Within r2SCAN on HSE06 geometries, a niobium interstitial (Nb_{i}) in c-silicon (charge 0, spin 1/2, about C3v symmetry, nucleus: Si with 4 Si at 2.31 to 2.40 Å and 1 Nb at 2.52 Å, 2.52 Å from the atom with the most spin) (remark: sensitive to the k-mesh) is found to have a Voronoi spin population of the atom of 0.007 electrons.

Within DD-PBE0 on HSE06 geometries, the carbon–oxygen complex (C_{N}–O_{i}) in beta-silicon nitride (space group P63/m) (charge 0, spin 1/2, on the N site with 3 Si at a mean 1.74 Å, about Cs symmetry, nucleus: Si with 3 N at 1.71 to 1.74 Å and 1 C at 1.85 Å, 2.4 Å from the atom with the most spin) is found to have a Voronoi spin population of the atom of 0.003 electrons.

Within r2SCAN on HSE06 geometries, the fluorine–vacancy complex (F_{C}–v_{C}) in 4H-silicon carbide (4H polytype, charge +2, spin 1/2, on the quasi-cubic site of C and the quasi-cubic site of C, about C1 symmetry, nucleus: F with 2 Si at 1.88 to 1.90 Å, part of the defect, 3.73 Å from the atom with the most spin) is found to have a Voronoi spin population of the atom of -0.004 electrons.

Within DD-PBE0 on HSE06 geometries, lithium substituting for hafnium (Li_{Hf}) in m-hafnium oxide (charge -2, spin 1/2, about C1 symmetry, nucleus: Hf with 7 O at 2.04 to 2.26 Å, 4.76 Å from the atom with the most spin) (remark: this charge is never the stable one) is found to have a Voronoi spin population of the atom of 0.001 electrons.

Within PBEsol on HSE06 geometries, interstitial F next to interstitial H in α-quartz SiO2 (space group P3221) (charge -1, spin 1/2, about C1 symmetry, nucleus: Si with 4 O at 1.66 to 1.72 Å and 1 F at 1.70 Å, 2.18 Å from the atom with the most spin) (remark: this charge is never the stable one) is found to have a Voronoi spin population of the atom of 0.004 electrons.